Computed values

dissociative ionization of gas-phase AlF3(C2H4) by electron impact to give AlF2(C2H4)⁺ + F + 2e⁻ by B2GP-PLYP-D3(BJ)//ωB97X-D3(BJ) (remark: not checked against measurements) -> thermodynamic energy threshold E_thr at 0 K 13.61 eV
clean NiSi(010) surface (indexed in Pnma with b as the shortest axis), Mg atom (bonded to 5 C, and to 2 Ni and Si of the surface) of intact adsorbed MgCp2, θ = 0.89 nm⁻² by RPBE ΔSCF on r2SCAN+rVV10 geometries (remark: not checked against measurements; the thin slab distorts; the surface is metastable, as it has a lower form; partly dissociated, with a bond stretched by over 18%; at best metastable, as a reacted form is lower) -> core-level Mg 2p3/2 binding-energy shift (relative to Mg bonded to 10 C in gaseous MgCp2, after adding the adsorbate-free surface's work function) -1.55 eV
one Pt atom on free-standing pristine monolayer 1T-ZrS2 by r2SCAN+rVV10 (remark: not checked against measurements; may not be converged) -> penetration barrier through the sheet from the landing site 2.30 eV
c-diindium trioxide, Ti at the In position, In(C2) site, q = +1, without phonon-carrier scattering, n_def = 1e20 cm⁻³ by PBEsol (partly with r2SCAN force constants) + T-matrix and Boltzmann transport (remark: the same calculation in r2SCAN missed its lab check on dopants that give free carriers) -> phonon thermal conductivity at 300 K with the defect's mass mismatch but unchanged force constants 12.4 W m⁻¹ K⁻¹
WSi2 [I4/mmm], free-standing 1.36 nm thick (110) film, 6 atomic layers by PBEsol on rescaled r2SCAN geometries -> N(E_F) 0.549 states/(eV atom)
a-In-Zn-O (cation ratio In:Zn = 1:1), O atom (bonded to 2 In and 1 Zn; 2.01 Å from the defect) at an O vacancy (charge +2; the missing O was bonded to 3 In; nearest metals In at 1.9 Å, In at 2.1 Å, In at 2.6 Å, Zn at 2.9 Å and Zn at 3.3 Å) by r²SCAN (remark: not checked against measurements; a learned potential made the glass; without the cell's charged background, about 0.2 eV higher per unit of positive charge; with the core hole its sign may differ) -> O 1s XPS binding energy shift (initial-state approximation) referenced to the mean of all O sites in the defect-free film 0.31 eV, initial-state O 1s core-level binding energy shift relative to the same atom in the defect-free structure 0.23 eV
dissociative ionization of gaseous SiH3(OCH2CF3) by electron impact to give SiH3, rearranged OCH2CF3⁺ and 2 outgoing electrons by r2SCAN-D4//ωB97X-D3(BJ) (remark: not checked against measurements) -> thermodynamic energy threshold E_thr at 0 K 12.35 eV
dissociative attachment process e + CrOCl3 → Cl⁻ + CrOCl2 in the gas phase by CCSD(T)//ωB97X-D3(BJ) (remark: not checked against measurements; some of this molecule's thresholds have a large triples correction) -> thermodynamic energy threshold E_thr at 0 K -1.17 eV
substitutional fluorine impurity (F_O) in amorphous In-Ga-Zn-O of composition In:Ga:Zn = 2:1:2, E_F = E_C, μ = ½E(F2) and ½E(O2), site with original d(O–Ga) = 1.80 Å, d(O–Zn) = 1.96 Å, d(O–In) = 2.10 Å by DD-PBE0 (remark: a learned potential made the glass; not checked against measurements; one site in one model) -> defect formation energy E^f[X^q] for q = +1 -0.14 eV, defect formation energy E^f[X^q] for q = -1 0.74 eV
tin–osmium neutral-atom pair in isolation, lowest-lying state found, unrestricted orbitals by scalar-relativistic r2SCAN -> excess of α over β electrons at an interatomic distance of 0.4 Å 2, excess of α over β electrons at an interatomic distance of 0.6 Å 0.00, excess of α over β electrons at an interatomic distance of 0.7 Å 0.00, excess of α over β electrons at an interatomic distance of 0.8 Å 0.00, excess of α over β electrons at an interatomic distance of 0.9 Å 0.00, excess of α over β electrons at an interatomic distance of 1 Å 0.00
zinc blende aluminium arsenide [F-43m, cubic], In at the Al position, neutral charge state by PBEsol -> In–As distance to the 4 nearest As neighbors 2.60 Å, k_stretch(In–As) for the 4 nearest As atoms 6.0 eV/Å²
Ga-doped wurtzite Al0.75Sc0.25N with Ga on 16.7% of cation sites, (0001) film, 0% biaxial strain, one Al28Sc12Ga8N48 SQS, lowest-barrier unconstrained switching path found, 48 f.u. by r2SCAN+rVV10 -> transition-state volume per cation 23.12 Å^3, transition-state c/a ratio 1.588, calculated band gap (at the transition state) 3.42 eV